Calculations on GeSi3 (No. 160) (biaxially strained by -1% in the (0001) plane) with DFT (LDA) yield an energy relative to the unstrained structure of 2.804 meV atom⁻¹ and an average in-plane normal stress (+ tensile, − compressive) of -2.270 GPa.

With DFT-PBEsol, we obtain for MgZrSb2 (R-3m) a cell volume per atom of 24.8 Å^3/atom.